{"formula": "ordered Hf0.5Zr0.5O2", "sg": "#2", "case": "point defect Ag(i), ordered alloy", "xc": "HSE", "remark": "a further charge may be stable; a lower state may be missing; the carriers may be the host's own; this method missed its lab check", "highest stable charge [e]": 3}